- GaCuIBr₃ (space group Cm): PBE+D3(BJ) crystal density 5.181 g/cm3, mean nearest-neighbour (NN) spacing 2.580 Å, unit cell dimension a 12.90 Å, unit cell dimension b 3.871 Å, lattice constant c 6.542 Å, lattice parameter β (conventional cell) 101.3 deg
- Co₃Ti₃SiGe₂ (space group P6̄): DFT (PBE) crystal density 6.737 g/cm3, mean nearest-neighbour (NN) spacing 2.422 Å, unit cell dimension a 6.112 Å, lattice constant c 3.762 Å, mean separation ⟨d⟩ between germanium and its 9 closest neighbors 2.523 Å, mean separation ⟨d⟩ between silicon and its 9 closest neighbors 2.493 Å
- Zn4SnSiGe2N8 (space group P1): DFT (PBEsol) crystal density 5.989 g/cm3, mean nearest-neighbour (NN) spacing 1.878 Å, unit cell dimension a 5.207 Å, unit cell dimension b 5.500 Å, lattice constant c 6.445 Å, mean separation ⟨d⟩ between tin and its 4 closest neighbors 2.047 Å
- Sn₂Ag₂CuCo₃ (space group Pmm2): DFT (PBEsol) crystal density 9.938 g/cm3, mean nearest-neighbour (NN) spacing 2.658 Å, unit cell dimension a 4.403 Å, unit cell dimension b 5.419 Å, lattice constant c 4.856 Å, mean separation ⟨d⟩ between copper and its 12 closest neighbors 2.730 Å